With LC-ωPBE-D3(BJ)/SMD//B3LYP-D4, we obtain for the aqueous cleavage of the Si-N bond of SiH3-NHSiH3 (a cluster model of hydrogen-rich nitride or polysilazane) by OH⁻ (3 further explicit waters, etchant at 1 mol/L, an alternative to the lowest path found, associative path) (remark: this method missed its lab check; the vibrations don't confirm a saddle; ωB97M-V's Si-N barriers are far below those from measured etch rates) a maximum Gibbs energy rise from the reactants or any minimum to a later transition state at 25 °C of 51.6 kJ/mol.

With r2SCAN + T-matrix and Boltzmann transport, we obtain for a Pt substitutional in cubic diamond (C) (q = +1, 1 unpaired spin, defect density 1e20 cm⁻³, RTA at 300 K without phonon-carrier scattering) (remark: this method missed its lab check on dopants that give free carriers; leaves out scattering by the defect's spin or reorientation; rough, as its electronic state depends on the k-points; the force constants are rough) a frequency below which phonons contribute 50% of κ<sub>L</sub> of 15 THz and a phonon mean-free-path threshold below which 50% of heat conduction occurs of 84 nm.